First-principles data

At the DFT-r2SCAN level, MnPd₄Cu₄ (space group I4/mmm) shows a N(E) within ~0.4 eV of EF of 0.389 states/eV per atom, a spin polarisation of the electronic states near the Fermi level of -6.46 % and a largest local magnetic moment (spin contribution) of 4.074 μB.
At the DFT-PBEsol level, TaNb₂W₃Al₂ (space group C2) shows a V/N of 16.1 Å^3/atom.
According to optPBE-vdW, a neutral Sb vacancy (next to 10 Ti) in Ti10AuSb5 (space group C2) (32-atom cell, from the pure elements) (remark: doubtful: it includes the strain energy of another functional's geometry) has a formation energy of 3.55 eV.
According to DFT-r2SCAN, C14 NbCo2 (space group P63/mmc) has a N(E) within ~0.4 eV of EF of 1.141 states/eV per atom, a spin polarisation of the electronic states near the Fermi level of -20.33 % and a largest local magnetic moment (spin contribution) of 1.807 μB.
At the HISS level, the (11-20) surface of SrTa2O6 (space group P-31m) (10.6 Å film) (remark: doubtful: it includes the strain energy of another functional's geometry) shows a surface energy σ of 1.03 J m⁻².
According to WC, Ag₃TeSe₂SF (space group Cm) (remark: doubtful: it includes the strain energy of another functional's geometry) has an energy of mixing ΔE_mix (reference states: Ag₃TeS₃F and Ag₃TeSe₃F, both in space group R3m) of 0.819 meV/atom.
According to DD-r2SCANH, NaLi₂MoF₆ (space group R3̄) has a theoretical widest band gap in the vicinity of the Fermi level of 8.080 eV, a theoretical energy separation between the highest filled and lowest empty states of 8.080 eV and a largest local magnetic moment (spin contribution) of 2.051 μB.
At the DFT-r2SCAN level, a neutral Ag vacancy in Y5Pd2Ag (space group Fmmm) (32-atom cell) shows a N(E) within ~0.4 eV of EF of 1.010 states/eV per atom.
At the DFT-HSE06 level, Ga substituting for Pd in B2 PdAl (space group Pm-3m) (6.25% Ga) shows a N(E) within ~0.4 eV of EF of 0.250 states/eV per atom.
According to DFT-PBEsol, a substitutional Ag impurity at the Rh site (Ag_Rh) in IrRh₂Co₄ (space group C2/m) (1/10 substitution) has a substitution energy of 1.19 eV.
At the DFT (LDA) level, an ultrathin sheet of La₂PbI₂ (space group R3̄m) (layer count 2) shows an electron affinity of 4.31 eV.
According to DFT-r2SCAN, a (001)-oriented surface of Ir₂PtGe₄ (space group C2/m) (11.3 Å thick) has a surface energy σ of 1.44 J m⁻².